amorphous Zr57Si26Hf17 oxide by r²SCAN+rVV10 (remark: a learned potential made the glass) -> average Born dynamical charge of hafnium 4.87 e, average Born dynamical charge of oxygen -2.33 e, average Born dynamical charge of silicon 3.59 e, average Born dynamical charge of zirconium 5.10 e
64.2TiO2-19.7BaO-12.4SiO2-3.6Bi2O3 glass (mol%) by r²SCAN+rVV10 (remark: a learned potential made the glass) -> electronic dielectric constant εel 4.27, static dielectric constant 19.7